Al5As2Sb3 [I-4m2], neutral Sb interstitial, 30-atom cell, from the pure elements; PBEsol; E_form: 3.09 eV
příbramite (copper antimony diselenide) [Pnma], (010) surface plane, 10.1 Å thick film; PBE; electron affinity: 4.42 eV; vs measured: CuSbSe2 (Pnma): electron affinity 3.84 eV (hydrazine solution-processed film, from valence band edge plus gap)
Mg1 O2 Zn1 [P-4m2], neutral Zn vacancy (VZn), supercell of 32 atoms; rev-vdW-DF2; net spin magnetisation per cell: 2 μ_B; highest spin moment of any atom: 0.261 μ_B
Pb8Se3STe4 [R-3m]; PBEsol; mass density: 8.314 g cm⁻³; average nearest-neighbor distance: 3.072 angstrom; lattice constant a: 8.835 angstrom; cell length c: 21.60 angstrom; average distance from Se to its 6 nearest neighbors: 3.055 angstrom; average distance from S to its 6 nearest neighbors: 3.011 angstrom